Computed values

formula; space group; case; theory; mean electron effective mass [electron masses]
h-boron nitride; P63/mmc, #194; at 4.5 GPa; LDA; 0.38